Relaxed structures from a DFT study of Cu on Si's site near the interface of pseudomorphic Si0.75Ge0.25 on Si(001)

They can include metastable forms and reference structures, such as a clean host or a free molecule. Learned potentials proposed many of the starting structures, and made any amorphous part.

A periodic cell (CuGe60Si419, net moment 1 μB), relaxed in HSE06:
480
Lattice="12.174 12.174 0 -12.174 12.174 0 0 0 32.9198" pbc="T T T"
Si -0.611 1.855 0.689
Ge -1.832 5.474 0.712
Si 1.829 6.683 0.706
Si -6.706 7.926 0.703
Si 5.469 7.927 0.703
Ge -3.055 9.134 0.709
Ge 9.121 9.135 0.711
Ge 0.631 10.307 0.685
Si -7.906 11.565 0.711
Si 4.271 11.566 0.711
Si -4.26 12.773 0.681
Si 7.915 12.774 0.683
Si -0.609 14.029 0.688
Si -9.137 15.205 0.708
Si 3.038 15.206 0.708
Si -5.495 16.462 0.686
Si 6.679 16.463 0.686
Ge -1.83 17.648 0.712
Si 1.83 18.856 0.706
Ge 0.63 22.48 0.687
Ge 0.012 0.025 2.083
Si -1.207 3.632 2.103
Si 2.405 4.849 2.057
Si -6.069 6.11 2.051
Si 6.107 6.11 2.05
Si -2.425 7.309 2.118
Si 1.231 8.478 2.105
Si -7.321 9.737 2.082
Si 4.857 9.739 2.083
Si -3.706 10.979 2.081
Si 8.47 10.98 2.084
Ge 0.015 12.2 2.081
Si -8.515 13.388 2.076
Si 3.662 13.39 2.075
Ge -4.863 14.617 2.078
Ge 7.31 14.619 2.079
Si -1.202 15.806 2.103
Si 2.407 17.023 2.058
Si -2.421 19.483 2.117
Si 1.231 20.65 2.105
Ge 4.248 5.496 3.433
Si -4.265 6.71 3.435
Ge 4.248 17.67 3.438
Si -4.261 18.885 3.432
Si -3.011 3.029 3.476
Si 0.601 4.274 3.456
Si -0.594 7.894 3.472
Si 3.039 9.138 3.461
Si -5.508 10.351 3.453
Si 6.669 10.355 3.458
Ge -1.869 11.569 3.488
Ge 10.305 11.568 3.495
Si -10.31 12.782 3.463
Si 1.868 12.786 3.461
Si -6.705 13.967 3.456
Si 5.47 13.973 3.459
Si -3.008 15.202 3.473
Si 0.605 16.449 3.459
Si -0.591 20.066 3.475
Si 3.039 21.306 3.463
Si 3.61 7.321 4.834
Si -4.885 8.517 4.783
Si 7.297 8.518 4.783
Si -1.204 9.71 4.821
Si -9.709 10.97 4.818
Si 2.468 10.978 4.818
Si -6.086 12.173 4.832
Si 6.09 12.18 4.835
Ge -3.638 17.052 4.848
Si 3.609 19.492 4.842
Si -1.2 21.882 4.825
Ge 1.206 2.431 4.865
Ge -3.645 4.878 4.853
Si 0.002 6.077 4.851
Si -2.45 13.416 4.889
Si 9.718 13.417 4.894
Ge 1.215 14.607 4.867
Ge -7.305 15.797 4.871
Ge 4.869 15.799 4.88
Si 0.008 18.251 4.857
Si -1.793 5.464 6.249
Si 1.82 6.683 6.215
Ge -6.695 7.881 6.208
Ge 5.48 7.886 6.197
Ge -3.045 9.082 6.194
Ge 0.616 10.375 6.213
Si -7.914 11.609 6.191
Si 4.262 11.625 6.193
Si -4.284 12.809 6.213
Si 7.886 12.816 6.226
Si 1.823 18.856 6.23
Ge -3.038 21.254 6.201
Ge 0.619 22.54 6.223
Si -0.643 1.822 6.271
Si 3.028 3.045 6.278
Si -0.634 13.995 6.266
Si 3.03 15.224 6.291
Si -5.464 16.423 6.255
Si 6.707 16.424 6.27
Si -1.787 17.636 6.25
Si -0.004 0.024 7.645
Si -1.22 3.648 7.634
Si 2.427 4.877 7.609
Si -2.463 7.249 7.608
Si 1.202 8.503 7.566
Ge -7.294 9.785 7.601
Ge 4.885 9.795 7.586
Ge -3.633 10.976 7.614
Ge 8.542 10.976 7.617
Si 0 12.202 7.646
Si -8.521 13.388 7.605
Si 3.657 13.399 7.624
Si -4.864 14.607 7.605
Si 7.303 14.61 7.628
Si -1.205 15.82 7.631
Si 2.429 17.052 7.63
Si -6.093 18.224 7.611
Si 6.08 18.223 7.632
Si -2.449 19.421 7.614
Si 1.209 20.673 7.588
Si 0.612 4.267 8.988
Si 4.26 5.442 8.97
Si -4.269 6.646 8.98
Ge -0.632 7.929 8.983
Ge 3 9.161 8.974
Si -5.463 10.354 9.004
Si 6.708 10.354 9.002
Si -1.797 11.575 9.03
Si 10.376 11.574 9.035
Si -10.34 12.801 8.984
Si 1.834 12.805 8.994
Si -6.694 14.011 8.952
Si 5.476 14.023 8.99
Si -3.037 15.19 8.977
Si 9.127 15.203 9.002
Si 0.613 16.439 9.007
Si 4.262 17.616 8.998
Si -4.271 18.817 8.963
Ge -0.622 20.088 9.008
Ge 3.005 21.322 9.01
Si 1.257 2.457 10.342
Si 0.005 6.084 10.348
Si -7.302 15.8 10.337
Si -3.669 17.006 10.318
Si -3.685 4.841 10.36
Ge 3.651 7.283 10.366
Ge -4.859 8.503 10.381
Ge 7.308 8.492 10.37
Si -1.22 9.763 10.417
Si -9.8 10.994 10.384
Si 2.376 10.985 10.376
Ge -6.058 12.203 10.377
Ge 6.116 12.194 10.39
Si -2.444 13.385 10.372
Si 9.738 13.39 10.378
Si 1.256 14.626 10.364
Si 4.869 15.815 10.39
Si 0.022 18.248 10.392
Ge 3.657 19.443 10.417
Si -1.23 21.93 10.423
Si 3.056 3.074 11.73
Ge -1.845 5.514 11.738
Si 1.786 6.703 11.734
Si -5.469 16.394 11.69
Ge -1.867 17.676 11.737
Ge -0.566 1.806 11.751
Si 5.479 7.839 11.782
Si -6.677 7.879 11.804
Si 9.119 9.149 11.788
Si -3.037 9.163 11.784
Si 0.612 10.338 11.777
Ge -7.956 11.603 11.775
Ge 4.221 11.551 11.778
Si -4.227 12.803 11.794
Si 7.958 12.801 11.796
Ge -0.582 13.968 11.751
Si 3.048 15.22 11.767
Si 6.691 16.432 11.76
Si 1.804 18.842 11.801
Si 0.601 22.516 11.777
Si 2.556 4.955 13.042
Si -2.475 7.342 13.146
Si 1.248 8.516 13.128
Si -4.86 14.634 13.127
Si 7.351 14.637 13.131
Si -6.179 18.129 13.067
Si -2.547 19.482 13.148
Si 1.214 20.69 13.129
Ge -1.142 3.69 13.184
Ge -7.307 9.723 13.189
Ge 4.871 9.666 13.199
Si -3.648 10.974 13.158
Si 8.523 10.965 13.162
Si 0.015 12.13 13.168
Si 3.622 13.403 13.154
Si -8.561 13.457 13.156
Ge -1.222 15.83 13.182
Si 2.448 17.032 13.155
Si 6.096 18.239 13.164
Si 0.014 24.312 13.17
Si -3.038 3.095 14.539
Si 0.782 4.318 14.513
Cu 4.254 5.486 14.545
Si -4.27 6.715 14.532
Ge -0.615 7.946 14.515
Si -1.821 11.556 14.523
Si 10.352 11.555 14.52
Si 1.842 12.719 14.526
Si -10.34 12.763 14.521
Ge 5.495 14.003 14.53
Si -3.091 15.248 14.542
Si 0.649 16.42 14.527
Si 4.263 17.652 14.531
Si -4.387 18.82 14.519
Ge -0.662 20.101 14.511
Si 3.034 9.008 14.585
Si 6.724 10.34 14.556
Si -5.456 10.387 14.557
Ge -6.72 14.106 14.552
Si 3.001 21.28 14.557
Ge 1.27 2.449 15.917
Si -3.656 4.899 15.91
Ge 0.042 6.08 15.937
Si -4.866 8.542 15.906
Si 7.275 8.492 15.903
Si -1.227 9.772 15.928
Si 2.444 10.895 15.904
Si -9.748 10.95 15.902
Si 6.088 12.142 15.925
Si -6.104 12.199 15.925
Ge -2.46 13.396 15.913
Ge 9.73 13.404 15.911
Ge 1.236 14.573 15.922
Si 4.876 15.854 15.923
Si -3.68 17.057 15.916
Ge 0.015 18.239 15.932
Si 3.655 19.471 15.907
Si -1.244 21.938 15.925
Si 3.631 7.185 15.997
Si -7.275 15.977 16.005
Si -0.596 1.847 17.305
Si -1.839 5.467 17.292
Si -6.693 7.925 17.265
Si 5.461 7.899 17.294
Si -3.046 9.134 17.281
Si 9.107 9.114 17.269
Si 0.608 10.355 17.284
Si 4.254 11.541 17.274
Si -7.927 11.57 17.273
Si -4.299 12.775 17.312
Si 7.884 12.77 17.302
Si -0.619 14.001 17.319
Si 3.08 15.222 17.302
Si -9.075 15.255 17.328
Si -5.443 16.443 17.349
Si 6.701 16.45 17.278
Si -1.858 17.64 17.293
Si 1.862 18.877 17.308
Si 0.6 22.532 17.273
Si 1.832 6.717 17.383
Si 0.003 0.007 18.646
Si -6.086 6.101 18.638
Si -2.432 7.308 18.643
Si -7.308 9.745 18.636
Si 8.51 10.941 18.645
Si 3.662 13.378 18.642
Si 7.298 14.615 18.642
Si -2.439 19.479 18.646
Si 1.221 20.709 18.642
Si -1.223 3.657 18.663
Si 2.433 4.871 18.7
Si 6.098 6.102 18.679
Si 1.199 8.552 18.688
Si 4.865 9.732 18.655
Si -3.661 10.95 18.654
Si 0 12.172 18.657
Si -8.509 13.394 18.657
Si -4.858 14.601 18.686
Si -1.229 15.829 18.662
Si 2.445 17.041 18.659
Si 0.598 4.262 20.035
Si 4.27 5.484 20.037
Si -4.261 6.702 20.004
Si -0.625 7.921 20.027
Si -9.13 9.14 20.006
Si 3.043 9.141 20.026
Si -5.486 10.345 20.011
Si 6.691 10.345 20.017
Si -1.831 11.562 20.013
Si 10.344 11.562 19.998
Si -10.346 12.788 20.01
Si 1.831 12.786 20.008
Si -6.693 13.998 20.029
Si 5.48 13.998 20.009
Si -3.035 15.21 20.038
Si 9.122 15.214 20.011
Si 0.608 16.44 20.009
Si 4.27 17.658 20.011
Si -4.252 18.881 20.03
Si -0.606 20.089 20
Si 1.213 2.431 21.379
Si -3.656 4.872 21.366
Si -0.006 6.094 21.382
Si 3.651 7.312 21.385
Si -4.873 8.522 21.372
Si 7.306 8.529 21.385
Si -1.23 9.743 21.384
Si -9.737 10.962 21.371
Si 2.437 10.967 21.381
Si -6.084 12.169 21.38
Si 6.09 12.176 21.373
Si -2.428 13.383 21.385
Si 9.735 13.385 21.366
Si 1.218 14.612 21.367
Si -7.302 15.826 21.387
Si 4.871 15.827 21.368
Si -3.65 17.046 21.381
Si 0.001 18.266 21.367
Si 3.652 19.485 21.366
Si -1.217 21.914 21.363
Si -0.615 1.821 22.732
Si 3.04 3.045 22.737
Si -1.833 5.479 22.733
Si 1.823 6.701 22.739
Si -6.698 7.914 22.731
Si 5.479 7.918 22.741
Si -3.054 9.133 22.741
Si 9.135 9.136 22.735
Si 0.606 10.352 22.734
Si -7.914 11.567 22.735
Si 4.263 11.573 22.736
Si -4.259 12.778 22.739
Si 7.915 12.781 22.733
Si -0.602 13.998 22.736
Si 3.043 15.222 22.727
Si -5.475 16.435 22.741
Si 6.696 16.435 22.73
Si -1.821 17.655 22.733
Si 1.827 18.875 22.727
Si 0.607 22.524 22.727
Si -1.221 3.651 24.09
Si 2.431 4.872 24.094
Si -6.089 6.087 24.089
Si 6.087 6.089 24.096
Si -2.44 7.304 24.094
Si 1.214 8.527 24.095
Si -7.306 9.74 24.092
Si 4.87 9.745 24.095
Si -3.656 10.957 24.103
Si 8.524 10.959 24.096
Si 0.002 12.175 24.098
Si 12.171 12.172 24.092
Si -8.524 13.393 24.094
Si 3.652 13.398 24.091
Si -4.867 14.606 24.096
Si 7.306 14.609 24.09
Si -1.215 15.827 24.092
Si 2.434 17.047 24.087
Si -2.433 19.48 24.091
Si 1.216 20.699 24.088
Si -9.133 9.133 25.448
Si 5.479 14.002 25.449
Si 4.259 17.653 25.448
Si 0.605 4.263 25.451
Si 4.259 5.479 25.451
Si -4.264 6.694 25.452
Si -0.613 7.915 25.453
Si 3.043 9.136 25.452
Si -5.484 10.348 25.456
Si 6.697 10.349 25.454
Si -1.826 11.567 25.457
Si 10.348 11.567 25.457
Si -10.351 12.785 25.451
Si 1.828 12.787 25.453
Si -6.697 14 25.452
Si -3.041 15.216 25.453
Si 9.129 15.216 25.452
Si 0.61 16.438 25.451
Si -4.258 18.87 25.452
Si -0.608 20.089 25.452
Si 1.216 2.438 26.811
Si -3.656 4.867 26.811
Si -0.004 6.088 26.812
Si 3.651 7.307 26.807
Si -4.87 8.521 26.811
Si 7.307 8.521 26.81
Si -1.218 9.74 26.814
Si -9.74 10.96 26.809
Si 2.436 10.961 26.812
Si -6.092 12.174 26.813
Si 6.085 12.176 26.81
Si -2.434 13.393 26.817
Si 9.739 13.394 26.816
Si 1.219 14.613 26.812
Si -7.306 15.826 26.809
Si 4.869 15.827 26.807
Si -3.654 17.041 26.811
Si -0.001 18.262 26.812
Si 3.65 19.48 26.805
Si -1.217 21.914 26.813
Si -0.608 1.831 28.174
Si 3.044 3.046 28.169
Si -1.831 5.475 28.17
Si 1.826 6.699 28.168
Si -6.698 7.91 28.164
Si 5.479 7.91 28.164
Si -3.045 9.133 28.172
Si 9.131 9.132 28.172
Si 0.611 10.35 28.169
Si -7.918 11.568 28.173
Si 4.26 11.568 28.173
Si -4.266 12.783 28.171
Si 7.909 12.784 28.171
Si -0.606 14.005 28.174
Si 3.046 15.22 28.169
Si -5.482 16.432 28.17
Si 6.691 16.432 28.171
Si -1.828 17.648 28.17
Si 1.827 18.873 28.168
Si 0.611 22.524 28.169
Si 0.004 0.002 29.527
Si -1.219 3.655 29.538
Si 2.436 4.874 29.527
Si 6.078 6.084 29.526
Si -2.442 7.301 29.525
Si 1.221 8.525 29.528
Si -7.303 9.735 29.521
Si 4.873 9.735 29.521
Si -3.654 10.96 29.532
Si 8.521 10.96 29.531
Si 0.006 12.176 29.528
Si -8.524 13.396 29.533
Si 3.653 13.396 29.532
Si -4.876 14.606 29.533
Si 7.298 14.606 29.532
Si -1.218 15.828 29.538
Si 2.437 17.048 29.526
Si 6.077 18.258 29.526
Si -2.44 19.474 29.525
Si 1.221 20.699 29.528
Si 0.616 4.266 30.89
Si 4.255 5.48 30.896
Si -4.273 6.697 30.881
Si -0.611 7.908 30.875
Si -9.121 9.125 30.887
Si 3.055 9.125 30.886
Si -5.485 10.349 30.886
Si 6.692 10.349 30.886
Si -1.823 11.574 30.883
Si 10.351 11.574 30.884
Si -10.347 12.784 30.893
Si 1.829 12.784 30.892
Si -6.701 14.002 30.9
Si 5.474 14.002 30.901
Si -3.05 15.213 30.89
Si 9.123 15.214 30.891
Si 0.617 16.439 30.889
Si 4.255 17.654 30.897
Si -4.272 18.87 30.881
Si -0.61 20.081 30.875
Si -3.681 4.867 32.234
Si 0.019 6.098 32.243
Si -4.902 8.515 32.238
Si 7.274 8.514 32.239
Si -1.221 9.735 32.216
Si -9.7 10.96 32.236
Si 2.476 10.96 32.236
Si -3.68 17.04 32.235
Si 0.02 18.271 32.242
Si -1.221 21.909 32.216
Si 1.219 2.438 32.252
Si 3.65 7.304 32.264
Si -6.09 12.171 32.255
Si 6.087 12.171 32.255
Si -2.431 13.393 32.256
Si 9.742 13.393 32.256
Si 1.221 14.612 32.251
Si -7.319 15.828 32.261
Si 4.856 15.828 32.261
Si 3.649 19.478 32.264

A periodic cell (CuGe60Si419, charge -1), relaxed in HSE06:
480
Lattice="12.174 12.174 0 -12.174 12.174 0 0 0 32.9198" pbc="T T T"
Si -0.612 1.855 0.691
Ge -1.832 5.474 0.714
Si 1.829 6.683 0.707
Si -6.707 7.926 0.704
Si 5.469 7.926 0.704
Ge -3.055 9.134 0.711
Ge 9.121 9.134 0.712
Ge 0.63 10.307 0.688
Si -7.907 11.567 0.711
Si 4.272 11.564 0.711
Si -4.26 12.774 0.683
Si 7.914 12.772 0.684
Si -0.609 14.029 0.69
Si -9.138 15.206 0.709
Si 3.038 15.205 0.709
Si -5.495 16.462 0.687
Si 6.678 16.462 0.687
Ge -1.83 17.648 0.714
Si 1.83 18.857 0.707
Ge 0.629 22.482 0.689
Ge 0.011 0.026 2.086
Si -1.207 3.631 2.107
Si 2.404 4.849 2.059
Si -6.07 6.11 2.052
Si 6.106 6.11 2.053
Si -2.425 7.309 2.12
Si 1.23 8.477 2.108
Si -7.323 9.739 2.082
Si 4.857 9.738 2.085
Si -3.706 10.979 2.084
Si 8.47 10.979 2.086
Ge 0.014 12.199 2.084
Si -8.516 13.389 2.078
Si 3.663 13.388 2.075
Ge -4.864 14.618 2.081
Ge 7.31 14.617 2.08
Si -1.203 15.806 2.105
Si 2.406 17.023 2.059
Si -2.422 19.483 2.12
Si 1.23 20.651 2.107
Ge 4.248 5.496 3.438
Si -4.267 6.709 3.436
Ge 4.248 17.67 3.439
Si -4.262 18.885 3.436
Si -3.012 3.026 3.48
Si 0.601 4.274 3.46
Si -0.594 7.893 3.476
Si -9.136 9.135 3.465
Si 3.04 9.135 3.465
Si -5.511 10.355 3.454
Si 6.669 10.353 3.461
Ge -1.869 11.568 3.494
Ge 10.304 11.568 3.498
Si -10.31 12.784 3.467
Si 1.871 12.782 3.461
Si -6.706 13.97 3.46
Si 5.47 13.969 3.461
Si -3.008 15.203 3.477
Si 0.605 16.45 3.461
Si -0.591 20.068 3.478
Si 3.61 7.32 4.84
Si -4.89 8.519 4.781
Si 7.296 8.517 4.789
Si -1.202 9.709 4.827
Si -9.709 10.973 4.823
Si 2.469 10.975 4.822
Si -6.088 12.175 4.836
Si 6.089 12.176 4.84
Si 3.608 19.494 4.842
Si -1.199 21.883 4.83
Ge 1.206 2.433 4.871
Ge -3.645 4.876 4.855
Si 0.002 6.076 4.856
Si -2.452 13.417 4.894
Si 9.715 13.414 4.899
Ge 1.218 14.605 4.864
Ge -7.306 15.798 4.878
Ge 4.87 15.798 4.88
Ge -3.639 17.053 4.854
Si 0.007 18.252 4.859
Si 1.82 6.68 6.223
Ge -6.697 7.883 6.208
Ge 5.48 7.883 6.205
Ge -3.053 9.085 6.191
Ge 0.621 10.367 6.22
Si -7.915 11.615 6.198
Si 4.262 11.618 6.2
Si -4.289 12.815 6.22
Si 7.884 12.809 6.232
Si 1.823 18.859 6.231
Ge -3.038 21.253 6.204
Ge 0.62 22.545 6.228
Si -0.645 1.823 6.274
Si 3.027 3.048 6.287
Si -1.794 5.464 6.252
Si -0.629 13.992 6.264
Si 3.032 15.222 6.291
Si -5.466 16.426 6.263
Si 6.706 16.421 6.272
Si -1.787 17.637 6.254
Si -1.221 3.648 7.639
Si 2.427 4.877 7.622
Si -2.473 7.254 7.602
Si 1.207 8.497 7.579
Ge -7.294 9.788 7.603
Ge 4.882 9.788 7.6
Ge -3.636 10.978 7.615
Ge 8.536 10.968 7.628
Si 0.003 12.199 7.646
Si -8.52 13.395 7.618
Si 3.657 13.396 7.625
Si -4.869 14.611 7.616
Si 7.3 14.606 7.631
Si -1.198 15.816 7.625
Si 2.43 17.052 7.628
Si -6.095 18.224 7.625
Si 6.076 18.223 7.629
Si -2.45 19.421 7.62
Si 1.21 20.677 7.591
Si -0.002 0.031 7.653
Si 0.607 4.267 8.996
Si 4.26 5.442 8.987
Si -4.275 6.647 8.977
Ge -0.646 7.93 8.975
Ge 3.008 9.14 8.999
Si 6.707 10.336 9.019
Si -5.465 10.359 9.007
Si -1.797 11.575 9.027
Si 10.376 11.575 9.036
Si -10.342 12.817 8.998
Si 1.836 12.799 8.996
Si -6.7 14.028 8.973
Si 5.475 14.016 8.994
Si -3.026 15.189 8.971
Si 9.123 15.201 9.004
Si 0.617 16.438 9.005
Si 4.261 17.616 8.997
Si -4.268 18.818 8.972
Ge -0.619 20.09 9.01
Ge 3.006 21.329 9.014
Si -0.018 6.091 10.34
Si -3.65 17 10.312
Si 1.269 2.474 10.369
Si -3.696 4.841 10.358
Ge 3.65 7.264 10.408
Ge -4.861 8.504 10.38
Ge 7.29 8.472 10.403
Si -1.223 9.762 10.413
Si -9.797 11.005 10.389
Si 2.376 10.979 10.38
Ge -6.058 12.208 10.381
Ge 6.111 12.182 10.395
Si -2.44 13.385 10.368
Si 9.735 13.388 10.381
Si 1.256 14.623 10.362
Si -7.304 15.814 10.374
Si 4.863 15.812 10.389
Si 0.031 18.248 10.39
Ge 3.66 19.445 10.416
Si -1.228 21.933 10.425
Ge -1.861 5.508 11.735
Si 1.743 6.699 11.729
Ge -0.582 13.971 11.75
Si -5.432 16.395 11.686
Ge -1.853 17.681 11.734
Ge -0.573 1.811 11.752
Si 3.041 3.138 11.779
Si 5.49 7.769 11.84
Si -6.677 7.886 11.805
Si 9.125 9.146 11.789
Si -3.038 9.159 11.784
Si 0.604 10.342 11.776
Ge 4.222 11.528 11.788
Ge -7.958 11.627 11.784
Si -4.218 12.798 11.793
Si 7.953 12.795 11.797
Si 3.047 15.212 11.768
Si 6.682 16.43 11.759
Si 1.812 18.844 11.801
Si 0.606 22.522 11.778
Si 2.497 5.021 13.113
Si -2.481 7.337 13.144
Si 1.234 8.52 13.121
Si -4.846 14.627 13.12
Si 7.327 14.628 13.131
Si -6.114 18.057 13.146
Si 1.236 20.699 13.129
Ge -1.19 3.679 13.191
Ge 4.866 9.633 13.207
Ge -7.299 9.737 13.187
Si -3.644 10.97 13.156
Si 8.521 10.959 13.164
Si 0.01 12.133 13.166
Si 3.614 13.389 13.153
Si -8.556 13.489 13.163
Ge -1.217 15.834 13.181
Si 2.451 17.03 13.153
Si 6.092 18.241 13.162
Si -2.502 19.494 13.153
Si 0.017 24.319 13.172
Si -3.073 3.083 14.537
Si 0.715 4.317 14.488
Cu 4.258 5.488 14.511
Si -4.274 6.712 14.531
Ge -0.623 7.944 14.515
Si -1.821 11.555 14.523
Si 10.353 11.555 14.518
Si 1.833 12.718 14.527
Si -10.336 12.778 14.521
Ge 5.479 13.992 14.53
Si -3.082 15.249 14.542
Si 0.653 16.423 14.527
Si 4.263 17.651 14.531
Si -4.32 18.82 14.503
Ge -0.63 20.112 14.509
Si 3.013 8.998 14.591
Si 6.721 10.326 14.556
Si -5.448 10.388 14.558
Ge -6.702 14.116 14.558
Si 3.016 21.29 14.557
Ge 1.274 2.474 15.905
Si -3.67 4.893 15.91
Ge 0.014 6.072 15.939
Si -4.864 8.542 15.903
Si 7.274 8.47 15.894
Si -1.23 9.772 15.927
Si 2.437 10.892 15.897
Si -9.745 10.961 15.899
Si 6.086 12.132 15.922
Si -6.098 12.203 15.917
Ge -2.457 13.396 15.913
Ge 9.73 13.404 15.91
Ge 1.234 14.574 15.92
Si 4.87 15.849 15.921
Si -3.647 17.062 15.921
Ge 0.03 18.245 15.932
Si 3.661 19.475 15.906
Si -1.242 21.939 15.925
Si 3.568 7.133 15.957
Si -7.201 16.036 15.96
Si 5.426 7.862 17.246
Si -0.587 1.853 17.296
Si -1.857 5.466 17.294
Si -6.69 7.929 17.265
Si -3.046 9.133 17.282
Si 9.101 9.108 17.262
Si 0.604 10.357 17.283
Si 4.25 11.531 17.269
Si -7.923 11.581 17.268
Si -4.295 12.773 17.311
Si 7.883 12.765 17.299
Si -0.618 14.001 17.319
Si 3.077 15.219 17.302
Si -9.035 15.298 17.273
Si 6.692 16.448 17.279
Si -1.835 17.641 17.297
Si 1.872 18.879 17.309
Si 0.602 22.538 17.27
Si 1.802 6.724 17.382
Si -5.408 16.437 17.352
Si 0.005 0.013 18.641
Si -6.089 6.102 18.638
Si -2.44 7.307 18.645
Si 4.863 9.704 18.627
Si -7.307 9.753 18.632
Si 8.51 10.936 18.64
Si -8.505 13.427 18.625
Si 3.663 13.371 18.638
Si 7.296 14.611 18.64
Si -2.434 19.48 18.643
Si 1.224 20.713 18.639
Si -1.226 3.656 18.66
Si 2.434 4.874 18.681
Si 6.1 6.099 18.662
Si 1.186 8.554 18.689
Si -3.66 10.949 18.653
Si -0.001 12.172 18.656
Si -4.843 14.598 18.688
Si -1.22 15.828 18.666
Si 2.449 17.041 18.66
Si 0.603 4.261 20.022
Si 4.271 5.485 20.022
Si -4.266 6.703 20.006
Si -0.632 7.923 20.03
Si -9.127 9.144 20.003
Si 3.042 9.136 20.014
Si -5.486 10.347 20.009
Si 6.683 10.334 20
Si -1.83 11.561 20.013
Si 10.345 11.562 19.992
Si -10.335 12.802 19.991
Si 1.831 12.783 20.006
Si -6.692 14.003 20.017
Si 5.478 13.994 20.006
Si -3.026 15.208 20.042
Si 9.121 15.212 20.008
Si 0.614 16.439 20.012
Si 4.27 17.658 20.013
Si -4.255 18.882 20.019
Si -0.604 20.091 19.997
Si 1.213 2.433 21.371
Si -3.656 4.871 21.363
Si -0.003 6.092 21.375
Si 3.652 7.31 21.375
Si -4.877 8.524 21.372
Si 7.306 8.528 21.378
Si -1.234 9.744 21.387
Si -9.733 10.973 21.359
Si 2.439 10.962 21.373
Si -6.086 12.175 21.373
Si 6.088 12.167 21.363
Si -2.423 13.382 21.388
Si 9.734 13.383 21.362
Si 1.222 14.609 21.368
Si -7.302 15.829 21.377
Si 4.873 15.825 21.366
Si -3.651 17.048 21.375
Si 0.002 18.268 21.365
Si 3.651 19.487 21.364
Si -1.215 21.917 21.36
Si -0.614 1.821 22.726
Si 3.041 3.046 22.73
Si -1.831 5.479 22.728
Si 1.825 6.7 22.732
Si -6.7 7.915 22.731
Si 5.479 7.917 22.734
Si -3.057 9.135 22.742
Si 9.136 9.137 22.729
Si 0.607 10.35 22.73
Si -7.913 11.57 22.73
Si 4.263 11.57 22.731
Si -4.26 12.78 22.735
Si 7.912 12.776 22.726
Si -0.597 13.997 22.738
Si 3.046 15.222 22.727
Si -5.476 16.436 22.735
Si 6.697 16.434 22.728
Si -1.822 17.656 22.729
Si 1.827 18.876 22.726
Si 0.612 22.53 22.718
Si -0.002 0 24.088
Si -1.221 3.65 24.086
Si 2.432 4.872 24.089
Si -6.089 6.087 24.087
Si 6.087 6.089 24.092
Si -2.439 7.304 24.09
Si 1.215 8.525 24.091
Si -7.307 9.742 24.089
Si 4.87 9.743 24.091
Si -3.658 10.959 24.102
Si 8.524 10.958 24.093
Si 0.005 12.173 24.097
Si -8.523 13.395 24.09
Si 3.654 13.396 24.089
Si -4.868 14.609 24.092
Si 7.306 14.605 24.085
Si -1.214 15.828 24.089
Si 2.434 17.048 24.085
Si -2.432 19.482 24.088
Si 1.217 20.704 24.083
Si 0.605 4.263 25.447
Si 4.26 5.479 25.448
Si -4.263 6.694 25.45
Si -0.612 7.914 25.45
Si -9.133 9.135 25.447
Si 3.043 9.135 25.449
Si -10.35 12.787 25.448
Si -6.697 14.001 25.449
Si 5.48 14.001 25.448
Si -3.041 15.217 25.45
Si 9.129 15.215 25.448
Si 0.611 16.439 25.449
Si 4.26 17.653 25.447
Si -4.258 18.87 25.448
Si -0.607 20.091 25.447
Si -5.485 10.349 25.456
Si 6.697 10.348 25.451
Si -1.826 11.567 25.455
Si 10.349 11.568 25.453
Si 1.83 12.786 25.453
Si 1.216 2.439 26.809
Si -3.656 4.865 26.808
Si -0.004 6.088 26.809
Si 3.651 7.306 26.805
Si -4.87 8.521 26.809
Si 7.307 8.521 26.808
Si -1.218 9.74 26.812
Si -9.74 10.961 26.807
Si 2.437 10.96 26.811
Si -6.093 12.176 26.812
Si 6.086 12.174 26.809
Si -2.434 13.394 26.815
Si 9.739 13.393 26.814
Si 1.219 14.613 26.81
Si -7.305 15.827 26.807
Si 4.869 15.826 26.806
Si -3.653 17.042 26.809
Si 0 18.264 26.809
Si 3.65 19.481 26.803
Si -1.217 21.915 26.811
Si -0.608 1.831 28.173
Si 3.044 3.047 28.168
Si -1.831 5.474 28.168
Si 1.826 6.699 28.166
Si -6.698 7.91 28.163
Si 5.479 7.91 28.162
Si -3.045 9.133 28.171
Si 9.131 9.132 28.17
Si 0.611 10.35 28.168
Si -7.918 11.569 28.172
Si 4.261 11.567 28.172
Si -4.265 12.784 28.17
Si 7.91 12.783 28.169
Si -0.606 14.005 28.173
Si 3.046 15.22 28.169
Si -5.481 16.432 28.169
Si 6.691 16.432 28.17
Si -1.828 17.649 28.168
Si 1.827 18.874 28.166
Si 0.61 22.524 28.168
Si 0.004 0.003 29.527
Si -1.219 3.655 29.537
Si 2.436 4.874 29.526
Si 6.078 6.084 29.526
Si -2.442 7.301 29.524
Si 1.221 8.525 29.528
Si -7.303 9.736 29.521
Si 4.873 9.734 29.521
Si -3.654 10.96 29.531
Si 8.521 10.96 29.53
Si 0.005 12.176 29.527
Si -8.524 13.397 29.533
Si 3.653 13.395 29.532
Si -4.876 14.607 29.532
Si 7.298 14.606 29.532
Si -1.217 15.829 29.537
Si 2.437 17.048 29.526
Si 6.077 18.258 29.526
Si -2.44 19.475 29.524
Si 1.221 20.7 29.527
Si 0.615 4.266 30.89
Si 4.255 5.48 30.897
Si -4.273 6.696 30.881
Si -0.611 7.907 30.875
Si -9.121 9.126 30.887
Si 3.055 9.124 30.887
Si -5.485 10.35 30.886
Si 6.692 10.348 30.886
Si -1.823 11.574 30.884
Si 10.351 11.574 30.884
Si -10.348 12.785 30.892
Si 1.829 12.783 30.892
Si -6.701 14.002 30.9
Si 5.474 14.001 30.901
Si -3.05 15.214 30.89
Si 9.123 15.214 30.891
Si 0.617 16.439 30.889
Si 4.255 17.654 30.896
Si -4.272 18.87 30.881
Si -0.61 20.082 30.875
Si -3.681 4.867 32.235
Si 0.018 6.098 32.244
Si -4.902 8.515 32.239
Si 7.274 8.514 32.239
Si -1.222 9.735 32.217
Si -9.701 10.961 32.236
Si 2.476 10.96 32.237
Si -3.68 17.04 32.236
Si 0.02 18.272 32.243
Si -1.221 21.909 32.217
Si 1.218 2.439 32.253
Si 3.649 7.304 32.265
Si -6.089 12.171 32.256
Si 6.087 12.17 32.255
Si -2.431 13.393 32.257
Si 9.742 13.392 32.257
Si 1.221 14.612 32.252
Si -7.319 15.828 32.262
Si 4.856 15.828 32.261
Si 3.648 19.478 32.264
